| formula | case | method | remark | lowest removal energy found among the sites, with any ligands supplied by the surface [eV] |
|---|---|---|---|---|
| I/Ru(0001) with 5.3 I atoms nm⁻² adsorbed on the originally clean surface | removal of one surface atom as RuI4(g), in-plane supercell area: 0.76 nm2 | RPBE//r²SCAN+rVV10 | not checked against measurements; an upper bound | 8.71 |